Computed values

1. Mn3Si (P63/mmc): MACE-MPA-0 (machine-learned potential) (remark: not the ground state; without LO-TO splitting) top optical phonon 273 cm⁻¹
2. platinum (Fm3̄m): CHGNet 0.3.0 (machine-learned potential) longitudinal speed of sound in a polycrystal 3.640 km/s, transverse speed of sound in a polycrystal 1.153 km/s, elastic Debye temperature 156.1 K [measured: longitudinal speed of sound = 3.96 km/s (polycrystal, 293 K), transverse speed of sound = 1730 m/s, or 1.73 km/s (293 K), Debye temperature = 234 K (fcc, bulk value)]
3. Mg2Ga2Sn3 (P-1): hybrid DFT (HSE06) energy of formation 0.0 eV per atom
4. Ge₄HfTi₄Zr₃ (Amm2): DFT (r2SCAN) density of states within about 0.4 eV of the Fermi level 0.903 states/eV per atom
5. indium arsenate (P2₁/c): DFT (r2SCAN) volume 11 Å³ per atom
6. B₄Cu₂Mo (Immm), +0.75% uniaxial strain along [010]: PET-OMat-S (machine-learned potential) volume 9 Å³ per atom
7. manganese(II) perrhenate (P3̄m1): CAM-B3LYP (remark: not the ground state) largest spin moment on one atom 4.549 μB
8. Ga2Te3 (I41md): DFT (PBEsol) hole mass (harmonic mean over directions) 0.286 m_e [measured: Ga2Te3 (α, cubic, F-43m): hole mass = 0.23 m_e]
9. Al₆CoCu₂Ru (P3m1): DFT (PBEsol) elastic constant C33 287.7 GPa, elastic constant C44 76.66 GPa, Poisson's ratio (Hill average) 0.254, longitudinal speed of sound in a polycrystal 6.793 km/s, transverse speed of sound in a polycrystal 3.900 km/s, elastic Debye temperature 529.7 K
10. Zr3IrCoNiAl3 (P-6): hybrid DFT (HSE06) (remark: doubtful: it includes the strain energy of another functional's geometry) energy of formation -0.8 eV per atom
11. carbon disulfide (Pnma): r2SCAN+rVV10 (remark: doubtful) mean electron mass 1.62 electron masses
12. Bi₂O₉Sr₃Zn (P3̄m1): DFT (PBEsol) volume 14 Å³ per atom
13. ScAgNiGa (P-6m2): PET-OMat-S (machine-learned potential) bulk modulus 103 GPa
14. InGa3AlSb5 (Cm): PET-MAD-S 1.6 (machine-learned potential) volume 30 Å³ per atom
15. IIn₂LiTe₃ (Cm): DFT (r2SCAN) energy of formation -0.7 eV per atom
16. CuMn₂Pd₅ (I4/mmm): DFT (r2SCAN) density of states within about 0.2 eV of the Fermi level 0.573 states/eV per atom, spin polarisation near the Fermi level -24.71 %, largest spin moment on one atom 4.138 μB
17. As8Te3 (R-3m), at 0.5 GPa: r2SCAN+D3(BJ) volume 24 Å³ per atom
18. Al₂PdPt₃Y₂ (P3m1): DFT (LDA) (remark: doubtful: it includes the strain energy of another functional's geometry) energy of formation -1.1 eV per atom
19. TaW5Mo (Fmm2): MACE-MPA-0 (machine-learned potential) bulk modulus 344 GPa
20. Cu3AuS2 (R32), +4.5% uniaxial strain along [0001], other dimensions held: hybrid DFT (HSE06) calculated band gap 1.9 eV
21. N₄NbTa₃ (Imm2), +1% biaxial strain in the (010) plane: DFT (r2SCAN) longest distance from Nb to its first shell of neighbours 2.254 Å, strain normal to the (010) plane -0.340 %
22. AlN₄Sc₂Y (C2/m), -1% biaxial strain in the (010) plane: MACE-MPA-0 (machine-learned potential) energy relative to the unstrained cell 2.991 meV/atom, mean in-plane stress, positive in tension -4.196 GPa
23. MgVPO6 (Cm): PET-OMat-S (machine-learned potential) lowest optical phonon at the zone centre (negative if imaginary) -317.6 cm⁻¹
24. cadmium sulfide (P3m1), on the lattice of HgS: DFT (PBEsol) mean electron mass 0.11 electron masses [measured: unstrained CdS (phase not stated): electron mass = 0.21 m_e (averaged effective mass)]